Calculated properties

- CsPbTlBr6 (P312), (11-20) surface, 15.1 Å film: HSEsol+SOC calculated smallest direct gap 2.330 eV
- BeCN2 (I-42d), (110) surface, 8.1 Å film: hybrid DFT (HSE06) calculated smallest direct gap 5.994 eV
- Cs2SiZn (Cmcm): hybrid DFT (HSE06) calculated smallest direct gap 1.054 eV
- GaTaO4 (Pbcn): HISS calculated smallest direct gap 5.556 eV
- As3GaIn2 (Cmc21), (100)-oriented surface, t_film = 8.2 Å: hybrid DFT (HSE06) calculated smallest direct gap 1.783 eV
- RbSb (P212121), (001)-oriented surface, t_film = 19.1 Å: DFT (r2SCAN) calculated smallest direct gap 0.973 eV [measured: bulk RbSb (P212121): band gap 0.88 eV]
- As2Se3 (P-3m1), sheet, 2 monolayers: HSE06+D3 calculated smallest direct gap 1.210 eV, hole mass (harmonic mean over directions) 0.552 m_e [measured: bulk As2Se3 (phase not stated): smallest direct gap 2.0 eV (single crystal, 300 K, optical absorption)]
- Cd2HgSeTe2 (Cm): hybrid DFT (HSE06) calculated smallest direct gap 0.827 eV